ZnCdS2 [Pm]
functional: Stillinger-Weber (force field)
E_mix (ref. CdS and ZnS, both R3m): 15.55 meV per atom

tetragonal Mo3Nb2Hf [P4/mmm], Ta_Nb, 1 in every 8 substituted
functional: DFT-PBEsol
electronic DOS in a window of about ±0.4 eV centered on the Fermi energy: 1.007 states/eV per atom

tetragonal In4YLa3 [P4/mmm], In_La⁰ (8-fold site), 32-atom supercell
functional: DFT-PBEsol
electronic DOS in a window of about ±0.4 eV centered on the Fermi energy: 0.766 states/eV per atom

cubic manganese aluminum [Pm-3m], Sc_Mn, 1 in every 16 substituted
functional: DFT-PBEsol
unit-cell parameter a: 2.942 Å
mean distance between the dopant and its 8 nearest neighbours: 2.704 Å
lattice volume change on a per-atom basis: 2.946 %